DFT results

PBE predicts that MgAuAl (F-43m) (on the lattice of LuAuAl) has a mean distance to the nearest neighbour of 2.822 Å and a mean distance from the Mg site to its 4 nearest neighbours of 2.822 Å.